Computed values

- SrPdZn3 (I4mm, #107): PBEsol (remark: without LO-TO splitting) highest phonon wavenumber at q = 0 (without LO–TO splitting) 191 cm⁻¹
- TiCu2Si (P4/mmm, #123): HSEsol (remark: without LO-TO splitting) highest phonon wavenumber at q = 0 (without LO–TO splitting) 422 cm⁻¹
- Zn5SSe4 (R3m): HSE06 (remark: without LO-TO splitting) highest phonon wavenumber at q = 0 (without LO–TO splitting) 316 cm⁻¹
- ScZrTi2P2 (I4mm, #107): PET-MAD-S 1.6 (machine-learned potential) (remark: without LO-TO splitting) highest phonon wavenumber at q = 0 (without LO–TO splitting) 358 cm⁻¹